Mn2Au10AlIn in I4/mmm, ferromagnetic configuration by BEEF-vdW (remark: doubtful: it relaxed to a cell whose proportions differ from the given one's by over 8%) → near-Fermi-level density of states (DOS, window half-width ≈ 0.4 eV) 0.426 states/eV per atom, spin polarisation of the electronic states near the Fermi level -25.15 %, largest single-site spin moment (m_max) 4.235 μB